Calculated properties

trigonal TlNaS (space group P3m1); SCAN+rVV10; ΔH<sub>f</sub> -0.81 eV/atom
tetragonal SnPd<sub>5</sub>P (space group P4/mmm); optB88-vdW; ΔH<sub>f</sub> -0.49 eV/atom
tetragonal Mg<sub>2</sub>Hg<sub>2</sub>Se<sub>3</sub>Te (space group P-4m2); HSE06; ΔH<sub>f</sub> -0.84 eV/atom
monoclinic AgCsO<sub>2</sub> (space group C2/c); MACE-MPA-0 (machine-learned potential); ΔH<sub>f</sub> -0.80 eV/atom
TiPtS3Te (space group P3m1); rVV10; ΔH<sub>f</sub> -0.83 eV/atom
Na2CaPbCl6 (space group R3); vdW-DF3-opt1; ΔH<sub>f</sub> -1.98 eV/atom
ZnTi5 (space group P-6m2); PET-MAD-S 1.6 (machine-learned potential); ΔH<sub>f</sub> 0.00 eV/atom
tetragonal In<sub>2</sub>ScBa (space group P4/mmm); vdW-DF-cx (remark: doubtful: it includes the strain energy of another functional's geometry); ΔH<sub>f</sub> -0.48 eV/atom
trigonal ordered Mg<sub>0.375</sub>Zn<sub>0.625</sub>S (space group P3m1); PET-OMat-S (machine-learned potential); ΔH<sub>f</sub> -1.04 eV/atom
rhombohedral ordered Sn<sub>0.2</sub>Si<sub>0.3</sub>Ge<sub>0.5</sub> (space group R3m); LDA; ΔH<sub>f</sub> 0.08 eV/atom
trigonal BiTa<sub>2</sub>Cs<sub>3</sub>O<sub>9</sub> (space group P-3m1); PBEsol; ΔH<sub>f</sub> -2.02 eV/atom
orthorhombic AlMg<sub>2</sub>Li<sub>3</sub>Y<sub>3</sub>La<sub>3</sub> (space group Imm2); HSE06; ΔH<sub>f</sub> -0.10 eV/atom
orthorhombic Al<sub>5</sub>Ta<sub>3</sub> (space group Pmmm); MACE-MPA-0 (machine-learned potential); ΔH<sub>f</sub> -0.23 eV/atom
monoclinic Rh<sub>6</sub>Os<sub>3</sub>Nb<sub>2</sub>Ta (space group C2/m); r2SCAN; ΔH<sub>f</sub> -0.42 eV/atom
YHf2Rh3 (space group P4/mmm); MS-B86bl; ΔH<sub>f</sub> -0.90 eV/atom
monoclinic barium bismuthate (space group C2/m); HSE06; ΔH<sub>f</sub> -1.78 eV/atom
orthorhombic Pd<sub>6</sub>Sc<sub>2</sub>ZrMg<sub>3</sub> (space group Immm); PBEsol; ΔH<sub>f</sub> -0.77 eV/atom
tetragonal CuCaBa (space group I4mm); rMS-RPBEl; ΔH<sub>f</sub> 0.06 eV/atom
monoclinic Ga<sub>3</sub>Ca<sub>2</sub>Si (space group Cm); LDA; ΔH<sub>f</sub> -0.51 eV/atom
rhombohedral Al<sub>3</sub>RuNb<sub>2</sub> (space group R-3m); N12; ΔH<sub>f</sub> -0.47 eV/atom
monoclinic AlCdCuTe<sub>3</sub> (space group Cm); r2SCAN; ΔH<sub>f</sub> -0.46 eV/atom
WTaAl10 (space group P312); r2SCAN; ΔH<sub>f</sub> -0.19 eV/atom
hexagonal Ir<sub>2</sub>Ti<sub>3</sub>Si<sub>3</sub> (space group P-62m); PET-OMAD-S (machine-learned potential); ΔH<sub>f</sub> -0.76 eV/atom
RbCsBr2 (space group R-3m); BEEF-vdW; ΔH<sub>f</sub> -1.99 eV/atom